{"formula": "Fe2AlVO6", "sg": "P1", "xc": "r²SCAN+U", "net magnetic moment μ [μ_B/atom]": 0.00}
{"formula": "ReGaGe", "sg": "P4/nmm", "xc": "r²SCAN", "net magnetic moment μ [μ_B/atom]": 0.00}
{"formula": "cubic spinel CuRh2O4", "xc": "GGA-PBE", "net magnetic moment μ [μ_B/atom]": 0.14}
{"formula": "ordered Sr0.5Ca0.5S", "sg": "P63mc", "xc": "r²SCAN+rVV10", "net magnetic moment μ [μ_B/atom]": 0.00}